## HCOOH on a (2×2)-O overlayer at hcp hollows on Ru(0001), θ_O = 1/4 ML, molecular adsorption, coverage 0.99 nm⁻²
vdW-DF2 results
length of the shortest adsorbate-to-surface O-Ru bond: 2.27 Å